First-principles data

Crystal & Symmetry & Functional & Remark & Result \\
\hline
monoclinic Li5 O5 Ta1 & C2/m & G0W0 with the Bethe-Salpeter equation (from r2SCAN) & - & lowest G₀W₀-BSE excitation energy at Q = 0 5.41 eV; calculated binding energy of the exciton associated with the optical gap 1.19 eV \\
rhombohedral As1 O3 Y1 & R3m & G0W0 with the Bethe-Salpeter equation (from r2SCAN) & - & lowest G₀W₀-BSE excitation energy at Q = 0 5.77 eV; calculated binding energy of the exciton associated with the optical gap 1.05 eV \\
orthorhombic phosphoryl nitride & I2$_{1}$2$_{1}$2$_{1}$ & G0W0 with the Bethe-Salpeter equation (from r2SCAN) & - & lowest G₀W₀-BSE excitation energy at Q = 0 7.50 eV; calculated binding energy of the exciton associated with the optical gap 1.09 eV \\
wurtzite-derived Zn$_{3}$WN$_{4}$ & - & G0W0 with the Bethe-Salpeter equation (from r2SCAN) & - & lowest G₀W₀-BSE excitation energy at Q = 0 3.78 eV; calculated binding energy of the exciton associated with the optical gap 0.29 eV \\
ilmenite-type MgGeO3 & R-3 & G0W0 with the Bethe-Salpeter equation (from r2SCAN) & - & lowest G₀W₀-BSE excitation energy at Q = 0 6.74 eV; calculated binding energy of the exciton associated with the optical gap 0.40 eV \\
triclinic Cd3 Mg8 Pb1 S12 & P1 & G0W0 with the Bethe-Salpeter equation (from r2SCAN) & - & lowest G₀W₀-BSE excitation energy at Q = 0 3.13 eV; calculated binding energy of the exciton associated with the optical gap 0.48 eV \\
InGaO$_{3}$ II & - & G0W0 with the Wannier-Mott model (from r2SCAN) & with the binding by the Wannier-Mott model & lowest G₀W₀-BSE excitation energy at Q = 0 3.84 eV \\
tetragonal Ba4 Hf3 S10 & I4/mmm & G0W0 with the Wannier-Mott model (from r2SCAN) & with the binding by the Wannier-Mott model & lowest G₀W₀-BSE excitation energy at Q = 0 2.11 eV \\
rhombohedral Ag1 Rh1 S2 & R3m & G0W0 with the Wannier-Mott model (from r2SCAN) & with the binding by the Wannier-Mott model & lowest G₀W₀-BSE excitation energy at Q = 0 1.30 eV \\
ilmenite-type MgSnO3 & R-3 & G0W0 with the Bethe-Salpeter equation (from r2SCAN) & - & lowest G₀W₀-BSE excitation energy at Q = 0 5.20 eV; calculated binding energy of the exciton associated with the optical gap 0.34 eV \\
orthorhombic O3 Sb1 Sc1 & Pmmn & G0W0 with the Bethe-Salpeter equation (from r2SCAN) & - & lowest G₀W₀-BSE excitation energy at Q = 0 3.62 eV; calculated binding energy of the exciton associated with the optical gap 0.51 eV \\
low-barium disilicate & - & G0W0 with the Bethe-Salpeter equation (from r2SCAN) & - & lowest G₀W₀-BSE excitation energy at Q = 0 7.28 eV; calculated binding energy of the exciton associated with the optical gap 0.89 eV \\